Calculated properties

r2SCAN+rVV10 predicts that LaRuBeZn in Pmma has a density of 7.22 g/cm³, an energy above competing phases of 143 meV/atom, a cohesive energy of 4.37 eV/atom and a states at Fermi level of 0.50 per eV per atom.

DFT-PBEsol gives MnPd₄Ag in P4/mmm, tetragonal a density of 11.07 g/cm³, an energy above competing phases of 12 meV/atom and a states at Fermi level of 0.74 per eV per atom.

DFT-r2SCAN predicts that TlNbF₆ in Fm3̄m, cubic has a density of 3.26 g/cm³ and a cohesive energy of 4.79 eV/atom.

DFT-r2SCAN predicts that BaV₂Sb₂ in Pnma, orthorhombic has a density of 5.61 g/cm³, an energy above competing phases of 174 meV/atom, a cohesive energy of 3.79 eV/atom and a states at Fermi level of 0.52 per eV per atom.

r2SCAN+rVV10 gives InS₂ in C2/m, monoclinic (NSP calculation) a density of 4.34 g/cm³ and a cohesive energy of 3.50 eV/atom.

DFT-r2SCAN gives BaGeP₃ in Cmcm, orthorhombic a density of 3.80 g/cm³ and a cohesive energy of 3.78 eV/atom.

DFT-r2SCAN predicts that Y₇B₃ in Pmmm, orthorhombic has a density of 4.56 g/cm³, an energy above competing phases of 58 meV/atom, a cohesive energy of 4.97 eV/atom and a states at Fermi level of 0.78 per eV per atom.

DFT-r2SCAN gives Ca₃ZnO in Pm3̄m, cubic a density of 3.02 g/cm³, an energy above competing phases of 55 meV/atom, a cohesive energy of 3.45 eV/atom and a states at Fermi level of 0.52 per eV per atom.

DFT-r2SCAN predicts that LaMgSi₂ in I4₁/amd, tetragonal has a density of 4.21 g/cm³, an energy above competing phases of -32 meV/atom, a cohesive energy of 4.37 eV/atom and a states at Fermi level of 0.22 per eV per atom.

DFT-r2SCAN gives Mg₄Si in I4/mmm, tetragonal a density of 1.85 g/cm³, an energy above competing phases of 284 meV/atom, a cohesive energy of 2.14 eV/atom and a states at Fermi level of 0.43 per eV per atom.

DFT-r2SCAN predicts that BaMgTe₃ in P2₁/c, monoclinic has a density of 4.72 g/cm³ and a cohesive energy of 3.31 eV/atom.

r2SCAN+rVV10 predicts that TcClF3 in Pc has a density of 3.78 g/cm³, an energy above competing phases of 102 meV/atom and a cohesive energy of 4.07 eV/atom.

DFT-r2SCAN gives V₁₅WFe₃₂Al₁₆ in Im3̄m, cubic a density of 7.23 g/cm³, an energy above competing phases of 10 meV/atom, a cohesive energy of 4.70 eV/atom and a states at Fermi level of 0.09 per eV per atom.

DFT-r2SCAN gives Li2BeO2 in P2 a density of 2.31 g/cm³ and a cohesive energy of 4.85 eV/atom.

DFT-r2SCAN predicts that Pt₃Ge₇Ru₄O₂₁ in Cmc2₁, orthorhombic (NSP calculation) has a density of 8.58 g/cm³, a cohesive energy of 4.93 eV/atom and a states at Fermi level of 0.111 per eV per atom.

DFT-r2SCAN gives LiMn4Ir2Pt5 in P4/mmm a density of 15.39 g/cm³, an energy above competing phases of 206 meV/atom, a cohesive energy of 5.17 eV/atom and a states at Fermi level of 0.70 per eV per atom.